Simulation summary

r2SCAN predicts that Mg3Pd4Au (space group Pmmm) has a states at the Fermi level of 0.21 per eV per atom. r2SCAN+rVV10 gives α-Hg2MoO4 (space group C2/c) a bulk over shear modulus of 3.55, a longitudinal sound speed of 3.34 km/s, a transverse sound speed of 1.51 km/s, a mean sound speed of 1.70 km/s, a Debye temperature of 201 K and a minimum lattice thermal conductivity of 0.56 W/(m K). r2SCAN gives KNaNbF<sub>6</sub> (space group C2/c, no. 15) a formation energy of -3.21 eV/atom. r2SCAN+U predicts that Mn5(HAsO4)2(AsO4)2·4H2O (space group C2/c) has a mean Bader basin volume (Mn) of 10.5 Å³, a mean Bader basin volume (H) of 1.6 Å³, a mean Bader basin volume (As) of 7.9 Å³ and a mean Bader basin volume (O) of 15.5 Å³. r2SCAN+rVV10 predicts that Na<sub>2</sub>CaRuCl<sub>8</sub> (space group P2/m, no. 10) has a mean Bader charge (Na) of 0.88 e, a mean Bader charge (Ca) of 1.61 e, a mean Bader charge (Ru) of 1.44 e and a mean Bader charge (Cl) of -0.60 e. r2SCAN predicts that V<sub>2</sub>Fe<sub>3</sub>Ge<sub>2</sub> (space group R3m, no. 160) has an elastic constant (C11) of 400 GPa, an elastic constant (C12) of 151 GPa, an elastic constant (C13) of 136 GPa, an elastic constant (C33) of 395 GPa, an elastic constant (C44) of 113 GPa and an elastic constant (C14) of 2.5 GPa. r2SCAN predicts that LaAu<sub>2</sub>Sn (space group P6<sub>3</sub>/mmc, no. 194) (remark: metallic, and in good metals electrons carry most of the heat) has a bulk over shear modulus of 3.41, a longitudinal sound speed of 3.25 km/s, a transverse sound speed of 1.49 km/s, a mean sound speed of 1.68 km/s, a Debye temperature of 173 K and a minimum lattice thermal conductivity of 0.41 W/(m K). r2SCAN+U predicts that MgNb<sub>2</sub>V<sub>2</sub>O<sub>8</sub> (space group C2, no. 5) has a magnetic moment of 0.00 μB/atom. r2SCAN gives Ti4NbGa3 (space group I4/mcm) an electrons per atom (filled shells, Ti 3d) of 2.8, a band centre from the Fermi level (filled shells, Ti 3d) of -1.41 eV, an electrons per atom (filled shells, Nb 4d) of 4.4, a band centre from the Fermi level (filled shells, Nb 4d) of -2.12 eV, an electrons per atom (filled shells, Ga 4s) of 1.2 and a band centre from the Fermi level (filled shells, Ga 4s) of -6.81 eV. r2SCAN+rVV10 gives C<sub>10</sub>H<sub>6</sub>CuN<sub>4</sub>NiS<sub>4</sub> (space group P4<sub>2</sub>/mmc, no. 131) a formation energy of 0.12 eV/atom. r2SCAN+U gives NiMnO<sub>2</sub>F<sub>2</sub> (space group P2/c, no. 13) a distance to the next valence band of its spin of 0.00 eV. r2SCAN gives V13Pd3 (space group Amm2) a states at the Fermi level of 0.82 per eV per atom.